At the rev-vdW-DF2 level, adsorbed HI on Ru(0001) with preadsorbed Cl at 6.9 atoms/nm² (1.02 nm² cell) shows a shortest bond from adsorbate I to surface Ru of 2.77 Å and a I-H bond length within the adsorbate of 1.65 Å.